Calculated properties

substrate-free ZrO<sub>2</sub> film with a thickness of 4 cation layers, cut parallel to the (100) plane of the polar Pca21 crystal, polar axis ∥ c, double-sided H<sub>2</sub>O adsorption at 2 per 26 Å² per face by HSE06 on r2SCAN+rVV10 geometries (remark: the same calculation in r2SCAN+rVV10 missed its lab check) -> γ<sub>surf</sub> (mean of both faces, relative to the crystal and free H2O at 0 K) -0.01 J/m^2, average adsorption energy E<sub>ads</sub> per H<sub>2</sub>O molecule, referenced to the clean slab (negative if favourable) -1.418 eV
Mo(CO)6 adsorbed on the clean β-Ga2O3(010) surface, coverage 0.73 per nm², intact by r2SCAN+rVV10 (remark: the surface is metastable, as it has a lower form) -> Bader charge on the adsorbate (net, positive for electron loss) 0.15 e, shift in the local vacuum level above the surface upon adsorption -0.73 eV
amorphous InGaZnO4 of low density (5.53 g/cm³), Zn atom (bonded to 4 O; 2.93 Å from the defect) at an O vacancy holding two H (charge 0; as two H on metals; the missing O was bonded to 1 In and 2 Ga; nearest metals Ga at 1.6 Å, In at 2.2 Å, Ga at 2.5 Å, Zn at 2.9 Å and Ga at 3.6 Å) by DFT-r2SCAN (remark: not checked against measurements; a learned potential made the glass; with the core hole its sign may differ) -> initial-state ΔBE(Zn 1s) vs. the Zn mean in the defect-free film -0.19 eV, Zn 1s binding energy shift without final-state effects, relative to the same atom in the absence of the defect -0.11 eV
H-transfer step from adsorbed NH<sub>2</sub> to the Mo(111) surface, NH<sub>2</sub>* → NH* + H* by optB88-vdW//rev-vdW-DF2 (remark: the same calculation in rev-vdW-DF2 missed its lab check) -> E<sub>a</sub> from the adsorbed reactant 1.07 eV
zinc blende AlN with Ca on 12.5% of the cation sites and Si on 12.5% of the cation sites, stress-free, one quasi-random Al36Ca6Si6N48 cell by DFT (LDA) (remark: not checked against measurements) -> a-axis lattice parameter 4.413 Å
decomposition of adsorbed Ru(CO)<sub>2</sub> to adsorbed Ru(CO) and adsorbed CO on the Ru(0001) surface by RPBE//rev-vdW-DF2 -> E<sub>a</sub> from the adsorbed reactant 0.13 eV
PF<sub>3</sub> overlayer on Ir(111), surface cell area 1.03 nm² by rev-vdW-DF2 (remark: at best metastable in rev-vdW-DF2; a forced packing, past saturation) -> mean adsorption energy (per adsorbate, negative for favorable adsorption) at a surface density of 7.8 nm⁻² -0.17 eV
rutile TiO2, (110) film strained 50% of the way to the lattice of RhO2, space group Cmm2, the ideal rutile cell's axes a ≤ b by DFT-PBEsol (remark: the same calculation in PBEsol on the r2SCAN+rVV10 structure missed its lab check) -> electronic contribution to the permittivity along a 7.43, ε<sub>∞</sub> along b 7.43, optical-frequency dielectric constant for E ∥ c 8.40